Calculated properties

Q: What does r²SCAN + harmonic transition-state theory give for vacant O site near the boundary between non-crystalline SiO2 and non-crystalline InGaZnO4 (model 2) (2.1 Å into the amorphous InGaZnO4 from interface 2, total charge +2, reaction: H in the O vacancy + H on a nearby anion → the vacancy + H2) (remark: one path at one site in one model; only H's modes are counted; no tunnelling; not checked against measurements)?
A: The kinetic isotope effect on the forward rate, hydrogen over deuterium (at 125 °C) is 2.3 and the kinetic isotope effect on the forward rate, hydrogen over deuterium (at 400 °C) is 1.8.

Q: What does r²SCAN + harmonic transition-state theory give for an N dangling bond (backed by two Si) near the interface of Si3N4 on the polar faces of GaN (3.3 Å into the amorphous Si3N4 from interface 2, the N face, (000-1), of GaN against Si3N4, total charge 0, reaction: N• + H2 → N-H + H) (remark: one path at one site in one model; the released atom ends up bonded, not free; more than one step, with one saddle converged; only H's modes are counted; no tunnelling; not checked against measurements)?
A: The kinetic isotope effect on the forward rate, hydrogen over deuterium (at 125 °C) is 3.1 and the kinetic isotope effect on the forward rate, hydrogen over deuterium (at 400 °C) is 2.3.

Task: estimate the r²SCAN + harmonic transition-state theory result for host O atom near the interface of a-HfO2 on a-InGa3Zn2O8 (3.0 Å into the amorphous HfO2 from interface 2, total charge +1, reaction: O-H → H on another O, sought towards the channel's middle) (remark: one path at one site in one model; only H's modes are counted; no tunnelling; not checked against measurements).
Answer: kinetic isotope effect on the forward rate, hydrogen over deuterium (at 125 °C) 3.5, kinetic isotope effect on the forward rate, hydrogen over deuterium (at 400 °C) 2.3, kinetic isotope effect on the reverse rate, hydrogen over deuterium (at 125 °C) 3.6 and kinetic isotope effect on the reverse rate, hydrogen over deuterium (at 400 °C) 2.4

Q: What does r²SCAN+rVV10 + harmonic transition-state theory give for the oxygen vacancy near the interface between amorphous Al2O3 and SnO(001) (1.1 Å into the amorphous Al2O3 from interface 1, total charge +1, reaction: H in the O vacancy → the vacancy + H on a nearby anion) (remark: one path at one site in one model; only H's modes are counted; no tunnelling; not checked against measurements)?
A: The kinetic isotope effect on the forward rate, hydrogen over deuterium (at 125 °C) is 1.9, the kinetic isotope effect on the forward rate, hydrogen over deuterium (at 400 °C) is 1.6, the kinetic isotope effect on the reverse rate, hydrogen over deuterium (at 125 °C) is 4.2 and the kinetic isotope effect on the reverse rate, hydrogen over deuterium (at 400 °C) is 2.5.

Q: What does r²SCAN + harmonic transition-state theory give for a regular O atom near the interface of amorphous SiO2 on β-Ga2O3(-201) (5.8 Å into the amorphous SiO2 from interface 2, total charge +1, reaction: among the atoms of O-H, a step that breaks O-H and forms O-H) (remark: one path at one site in one model; a more direct path may be much lower; only H's modes are counted; no tunnelling; not checked against measurements)?
A: The kinetic isotope effect on the forward rate, hydrogen over deuterium (at 125 °C) is 2.8, the kinetic isotope effect on the forward rate, hydrogen over deuterium (at 400 °C) is 1.9, the kinetic isotope effect on the reverse rate, hydrogen over deuterium (at 125 °C) is 3.5 and the kinetic isotope effect on the reverse rate, hydrogen over deuterium (at 400 °C) is 2.3.

Q: What does r²SCAN + harmonic transition-state theory give for a Si dangling bond (backed by three Si, a model of the Pb1 centre) near the interface of Si4O5N2/Si(001) (1.0 Å into the Si from interface 2, total charge +1, reaction: Si-H + H in a bond of the channel → bare Si + H2) (remark: one path at one site in one model; the H2 is bound to the site; the reactants have a lower arrangement; only H's modes are counted; no tunnelling; the same calculation in HSE06 missed its lab check)?
A: The kinetic isotope effect on the forward rate, hydrogen over deuterium (at 125 °C) is 2.2 and the kinetic isotope effect on the forward rate, hydrogen over deuterium (at 400 °C) is 1.8.

Task: estimate the r²SCAN + harmonic transition-state theory result for a C dangling bond (backed by three Si) near the interface of SiO2 on the polar faces of 4H-SiC (model 2) (0.8 Å into the 4H-SiC from interface 2, the C face, (000-1), of 4H-SiC against SiO2, total charge 0, reaction: C• + H2 → C-H + H) (remark: one path at one site in one model; only H's modes are counted; no tunnelling; the same calculation in HSE06 missed its lab check).
Answer: kinetic isotope effect on the forward rate, hydrogen over deuterium (at 125 °C) 3.0, kinetic isotope effect on the forward rate, hydrogen over deuterium (at 400 °C) 2.4, kinetic isotope effect on the reverse rate, hydrogen over deuterium (at 125 °C) 2.0 and kinetic isotope effect on the reverse rate, hydrogen over deuterium (at 400 °C) 1.8

Q: What does r²SCAN + harmonic transition-state theory give for near-interface oxygen vacancy in a-Al2O3/a-InGa3Zn2O8 (6.7 Å into the amorphous InGa3Zn2O8 from interface 2, total charge +2, reaction: H in the O vacancy + H on a nearby anion → the vacancy + H2) (remark: one path at one site in one model; the reactants have a lower arrangement; only H's modes are counted; no tunnelling; not checked against measurements)?
A: The kinetic isotope effect on the forward rate, hydrogen over deuterium (at 125 °C) is 3.7 and the kinetic isotope effect on the forward rate, hydrogen over deuterium (at 400 °C) is 2.3.

Q: What does r²SCAN + harmonic transition-state theory give for silicon dangling bond with two Si neighbors and one O neighbor, near the interface of a HfO2/SiO2 bilayer on Si(001) (0.6 Å into the Si from interface 1, the upper (001) face of Si against SiO2, total charge 0, reaction: Si-F + H2O → Si-OH + HF) (remark: one path at one site in one model; only H's modes are counted, with one too many at the saddle; no tunnelling; not checked against measurements)?
A: The kinetic isotope effect on the forward rate, hydrogen over deuterium (at 125 °C) is 2.1, the kinetic isotope effect on the forward rate, hydrogen over deuterium (at 400 °C) is 1.5, the kinetic isotope effect on the reverse rate, hydrogen over deuterium (at 125 °C) is 1.3 and the kinetic isotope effect on the reverse rate, hydrogen over deuterium (at 400 °C) is 1.1.

Task: estimate the r²SCAN + harmonic transition-state theory result for an N dangling bond (backed by two Si) near the interface of Si3N4 on the polar faces of Al0.25Ga0.75N (3.3 Å into the amorphous Si3N4 from interface 2, the N face, (000-1), of Al0.25Ga0.75N against Si3N4, total charge +1, reaction: N-H + H on an anion → bare N + H2) (remark: one path at one site in one model; a lower spin state wasn't relaxed; only H's modes are counted; no tunnelling; not checked against measurements).
Answer: kinetic isotope effect on the forward rate, hydrogen over deuterium (at 125 °C) 15.9 and kinetic isotope effect on the forward rate, hydrogen over deuterium (at 400 °C) 4.7

Q: What does r²SCAN + harmonic transition-state theory give for a Si dangling bond (backed by two Si and one O) near the interface of Al2O3 on Si(001) (0.6 Å into the Si from interface 1, the upper (001) face of Si against Al2O3, total charge 0, reaction: Si-H + H2O → Si-OH + H2) (remark: one path at one site in one model; only H's modes are counted; no tunnelling; not checked against measurements)?
A: The kinetic isotope effect on the forward rate, hydrogen over deuterium (at 125 °C) is 2.2, the kinetic isotope effect on the forward rate, hydrogen over deuterium (at 400 °C) is 1.7, the kinetic isotope effect on the reverse rate, hydrogen over deuterium (at 125 °C) is 1.0 and the kinetic isotope effect on the reverse rate, hydrogen over deuterium (at 400 °C) is 1.3.

Q: What does r²SCAN + harmonic transition-state theory give for a Si dangling bond (backed by three Si) near the interface of HfO2 on Si(001) (0.7 Å into the Si from interface 2, the lower (001) face of Si against HfO2, total charge 0, reaction: Si• + H2O → Si-OH + H) (remark: one path at one site in one model; the released atom ends up bonded, not free; an end point may not be fully relaxed; more than one step, with one saddle converged; only H's modes are counted, with one too many at the saddle; no tunnelling; not checked against measurements)?
A: The kinetic isotope effect on the forward rate, hydrogen over deuterium (at 125 °C) is 1.1 and the kinetic isotope effect on the forward rate, hydrogen over deuterium (at 400 °C) is 1.1.

Task: estimate the r²SCAN + harmonic transition-state theory result for near-interfacial nitrogen vacancy in the SiO2/GaN(1-100) system (0.5 Å into the GaN from interface 1, total charge +2, reaction: H in the N vacancy → the vacancy + H on a nearby anion) (remark: one path at one site in one model; only H's modes are counted; no tunnelling; not checked against measurements).
Answer: kinetic isotope effect on the forward rate, hydrogen over deuterium (at 125 °C) 1.2, kinetic isotope effect on the forward rate, hydrogen over deuterium (at 400 °C) 1.3, kinetic isotope effect on the reverse rate, hydrogen over deuterium (at 125 °C) 4.4 and kinetic isotope effect on the reverse rate, hydrogen over deuterium (at 400 °C) 2.5

Task: estimate the r²SCAN + harmonic transition-state theory result for Ge DB with Ge_2O backbonding near the GeO2/Ge(001) interface (0.9 Å into the Ge from interface 1, total charge 0, reaction: Ge-H → bare Ge + H in a nearby bond) (remark: one path at one site in one model; more than one step, with one saddle converged; only H's modes are counted; no tunnelling; not checked against measurements).
Answer: kinetic isotope effect on the forward rate, hydrogen over deuterium (at 125 °C) 2.0, kinetic isotope effect on the forward rate, hydrogen over deuterium (at 400 °C) 1.6, kinetic isotope effect on the reverse rate, hydrogen over deuterium (at 125 °C) 1.5 and kinetic isotope effect on the reverse rate, hydrogen over deuterium (at 400 °C) 1.5

Q: What does r²SCAN + harmonic transition-state theory give for a Si₂O≡Si• defect at the SiO2/Si0.75Ge0.25(001) interface, Si0.75Ge0.25 pseudomorphic to Si (0.7 Å into the Si0.75Ge0.25 from interface 2, total charge 0, reaction: Si-H → bare Si + H on a nearby anion) (remark: one path at one site in one model; only H's modes are counted; no tunnelling; the same calculation in HSE06 missed its lab check)?
A: The kinetic isotope effect on the forward rate, hydrogen over deuterium (at 125 °C) is 2.1, the kinetic isotope effect on the forward rate, hydrogen over deuterium (at 400 °C) is 1.7, the kinetic isotope effect on the reverse rate, hydrogen over deuterium (at 125 °C) is 4.2 and the kinetic isotope effect on the reverse rate, hydrogen over deuterium (at 400 °C) is 2.4.

Task: estimate the r²SCAN + harmonic transition-state theory result for near-interface oxygen vacancy in a-HfO2/a-InGaZn4O7 (2.7 Å into the amorphous InGaZn4O7 from interface 1, total charge +1, reaction: H in the O vacancy → the vacancy + H on a nearby anion) (remark: one path at one site in one model; the reactants have a lower arrangement; only H's modes are counted; no tunnelling; not checked against measurements).
Answer: kinetic isotope effect on the forward rate, hydrogen over deuterium (at 125 °C) 1.7 and kinetic isotope effect on the forward rate, hydrogen over deuterium (at 400 °C) 1.5

Q: What does r²SCAN + harmonic transition-state theory give for the •Si≡Si3 defect near the SiO2/Si(001) interface (0.7 Å into the Si from interface 2, total charge +1, reaction: Si-H + H in a bond of the channel → bare Si + H2) (remark: one path at one site in one model; the reactants have a lower arrangement; only H's modes are counted; no tunnelling; the same calculation in HSE06 missed its lab check)?
A: The kinetic isotope effect on the forward rate, hydrogen over deuterium (at 125 °C) is 2.2 and the kinetic isotope effect on the forward rate, hydrogen over deuterium (at 400 °C) is 1.7.

Task: estimate the r²SCAN + harmonic transition-state theory result for a dangling-bond center Ga2Al≡As• near the interface between Al2O3 and an As-terminated GaAs(001) substrate (1.0 Å into the GaAs from interface 2, the lower As-terminated (001) face of GaAs against Al2O3, total charge 0, reaction: As• + H2 → As-H + H) (remark: one path at one site in one model; the released atom ends up bonded, not free; only H's modes are counted, with one too many at the saddle; no tunnelling; not checked against measurements).
Answer: kinetic isotope effect on the forward rate, hydrogen over deuterium (at 125 °C) 2.0 and kinetic isotope effect on the forward rate, hydrogen over deuterium (at 400 °C) 1.6

Q: What does r²SCAN + harmonic transition-state theory give for near-interface regular In–O bond, a-Al2O3 on a-In3GaZn2O8 (1.7 Å into the amorphous In3GaZn2O8 from interface 1, total charge 0, reaction: among the atoms of In-O + HF, a step that breaks In-O, Zn-O, O-Al and O-H and forms Ga-F, In-O, In-O and O-H) (remark: one path at one site in one model; a more direct path may be much lower; only H's modes are counted; no tunnelling; not checked against measurements)?
A: The kinetic isotope effect on the forward rate, hydrogen over deuterium (at 125 °C) is 1.6, the kinetic isotope effect on the forward rate, hydrogen over deuterium (at 400 °C) is 1.4, the kinetic isotope effect on the reverse rate, hydrogen over deuterium (at 125 °C) is 2.0 and the kinetic isotope effect on the reverse rate, hydrogen over deuterium (at 400 °C) is 1.6.

Task: estimate the r²SCAN + harmonic transition-state theory result for a Si dangling bond (backed by two N and one O) near the interface of Si2N2O on Si(001) (3.5 Å into the amorphous Si2N2O from interface 1, total charge 0, reaction: Si• + H2 → Si-H + H) (remark: one path at one site in one model; only H's modes are counted; no tunnelling; not checked against measurements).
Answer: kinetic isotope effect on the forward rate, hydrogen over deuterium (at 125 °C) 4.4 and kinetic isotope effect on the forward rate, hydrogen over deuterium (at 400 °C) 2.7

Q: What does r²SCAN + harmonic transition-state theory give for near-interface regular In–O bond, a-HfO2 on a-In3GaZn2O8 (2.3 Å into the amorphous In3GaZn2O8 from interface 1, total charge 0, reaction: In-O + H2 → In-H + H-O) (remark: one path at one site in one model; the bonds that change differ from those named; only H's modes are counted; no tunnelling; not checked against measurements)?
A: The kinetic isotope effect on the forward rate, hydrogen over deuterium (at 125 °C) is 2.1, the kinetic isotope effect on the forward rate, hydrogen over deuterium (at 400 °C) is 2.0, the kinetic isotope effect on the reverse rate, hydrogen over deuterium (at 125 °C) is 2.9 and the kinetic isotope effect on the reverse rate, hydrogen over deuterium (at 400 °C) is 2.1.

Task: estimate the r²SCAN + harmonic transition-state theory result for near-interface oxygen vacancy in a-HfO2/a-InGaZnO4 (2.6 Å into the amorphous InGaZnO4 from interface 2, total charge 0, reaction: the O vacancy + H2 → 2 H on its cations) (remark: one path at one site in one model; only H's modes are counted; no tunnelling; not checked against measurements).
Answer: kinetic isotope effect on the forward rate, hydrogen over deuterium (at 125 °C) 3.7, kinetic isotope effect on the forward rate, hydrogen over deuterium (at 400 °C) 2.5, kinetic isotope effect on the reverse rate, hydrogen over deuterium (at 125 °C) 1.6 and kinetic isotope effect on the reverse rate, hydrogen over deuterium (at 400 °C) 1.5

Q: What does r²SCAN + harmonic transition-state theory give for an O vacancy near an interface of the Hf0.5Zr0.5O2/SiO2/Si(001) stack (1.1 Å into the amorphous Hf0.5Zr0.5O2 from interface 2, the first interface of SiO2 with Hf0.5Zr0.5O2, total charge +1, reaction: H in the O vacancy → the vacancy + H on a nearby anion) (remark: one path at one site in one model; only H's modes are counted, with one too many at the saddle; no tunnelling; not checked against measurements)?
A: The kinetic isotope effect on the forward rate, hydrogen over deuterium (at 125 °C) is 0.6, the kinetic isotope effect on the forward rate, hydrogen over deuterium (at 400 °C) is 0.8, the kinetic isotope effect on the reverse rate, hydrogen over deuterium (at 125 °C) is 1.8 and the kinetic isotope effect on the reverse rate, hydrogen over deuterium (at 400 °C) is 1.4.

Task: estimate the r²SCAN + harmonic transition-state theory result for an O vacancy near the interface of monoclinic HfO2(001) on amorphous SiO2 (0.6 Å into the amorphous SiO2 from interface 1, total charge +1, reaction: H in the O vacancy → the vacancy + H on a nearby anion) (remark: one path at one site in one model; only H's modes are counted, with one too many at the saddle; no tunnelling; not checked against measurements).
Answer: kinetic isotope effect on the forward rate, hydrogen over deuterium (at 125 °C) 1.3, kinetic isotope effect on the forward rate, hydrogen over deuterium (at 400 °C) 1.1, kinetic isotope effect on the reverse rate, hydrogen over deuterium (at 125 °C) 2.5 and kinetic isotope effect on the reverse rate, hydrogen over deuterium (at 400 °C) 1.7

Task: estimate the r²SCAN + harmonic transition-state theory result for N vacancy close to the Si(001)/Si3N4 interface (3.7 Å into the amorphous Si3N4 from interface 1, total charge +1, reaction: the N vacancy + H2 → 2 H on its cations) (remark: one path at one site in one model; a route with other bond changes is lower; only H's modes are counted; no tunnelling; not checked against measurements).
Answer: kinetic isotope effect on the forward rate, hydrogen over deuterium (at 125 °C) 1.5, kinetic isotope effect on the forward rate, hydrogen over deuterium (at 400 °C) 1.6, kinetic isotope effect on the reverse rate, hydrogen over deuterium (at 125 °C) 1.8 and kinetic isotope effect on the reverse rate, hydrogen over deuterium (at 400 °C) 1.5

Q: What does r²SCAN + harmonic transition-state theory give for a Ge2Si≡Si• center near the interface of HfO2/SiO2 with Si0.75Ge0.25(001) coherently strained to Si (0.6 Å into the Si0.75Ge0.25 from interface 4, the lower (001) face of Si0.75Ge0.25 against SiO2, total charge 0, reaction: Si-H → H in one of that atom's back bonds) (remark: one path at one site in one model; only H's modes are counted; no tunnelling; the same calculation in HSE06 missed its lab check)?
A: The kinetic isotope effect on the forward rate, hydrogen over deuterium (at 125 °C) is 1.8, the kinetic isotope effect on the forward rate, hydrogen over deuterium (at 400 °C) is 1.6, the kinetic isotope effect on the reverse rate, hydrogen over deuterium (at 125 °C) is 1.4 and the kinetic isotope effect on the reverse rate, hydrogen over deuterium (at 400 °C) is 1.4.

Task: estimate the r²SCAN + harmonic transition-state theory result for a Ga DB backed by three N atoms near the interface of SiO2 with the polar faces of Al0.25Ga0.75N (0.6 Å into the Al0.25Ga0.75N from interface 1, the metal face, (0001), of Al0.25Ga0.75N against SiO2, total charge 0, reaction: Ga• + H2 → Ga-H + H) (remark: one path at one site in one model; the H2 is bound to the site; the released atom ends up bonded, not free; only H's modes are counted; no tunnelling; not checked against measurements).
Answer: kinetic isotope effect on the forward rate, hydrogen over deuterium (at 125 °C) 4.6, kinetic isotope effect on the forward rate, hydrogen over deuterium (at 400 °C) 2.6, kinetic isotope effect on the reverse rate, hydrogen over deuterium (at 125 °C) 6.1 and kinetic isotope effect on the reverse rate, hydrogen over deuterium (at 400 °C) 2.9

Task: estimate the r²SCAN + harmonic transition-state theory result for an O vacancy near the interface of amorphous Al2O3 on bixbyite In2O3(001) (1.2 Å into the amorphous Al2O3 from interface 1, total charge +1, reaction: H in the O vacancy → the vacancy + H on a nearby anion) (remark: one path at one site in one model; may include a change elsewhere in the stack; only H's modes are counted; no tunnelling; not checked against measurements).
Answer: kinetic isotope effect on the forward rate, hydrogen over deuterium (at 125 °C) 2.0, kinetic isotope effect on the forward rate, hydrogen over deuterium (at 400 °C) 1.6, kinetic isotope effect on the reverse rate, hydrogen over deuterium (at 125 °C) 4.5 and kinetic isotope effect on the reverse rate, hydrogen over deuterium (at 400 °C) 2.5

Q: What does r²SCAN + harmonic transition-state theory give for a regular In-O bond near the interface of amorphous HfO2 on amorphous In2O3 (1.1 Å into the amorphous In2O3 from interface 2, total charge 0, reaction: In-O + H2 → In-H + H-O) (remark: one path at one site in one model; an end point may not be fully relaxed; only H's modes are counted; no tunnelling; not checked against measurements)?
A: The kinetic isotope effect on the forward rate, hydrogen over deuterium (at 125 °C) is 2.6, the kinetic isotope effect on the forward rate, hydrogen over deuterium (at 400 °C) is 2.2, the kinetic isotope effect on the reverse rate, hydrogen over deuterium (at 125 °C) is 3.3 and the kinetic isotope effect on the reverse rate, hydrogen over deuterium (at 400 °C) is 2.2.